First-principles data

α-quartz SiO2(0001) with 9.7 F per nm², etch step (*O)SiF3 + *Si-F → *O-*Si + SiF4(g) (SiF4 leaving, with a neighbour's F; once the site has reacted with 1 HF), 1.44 nm² cell; HSE06-D3(BJ)//r2SCAN+rVV10 with a ωB97M-V cluster correction (remark: r2SCAN+rVV10 missed its lab check on desorption); reaction energy (products separated): 2.67 eV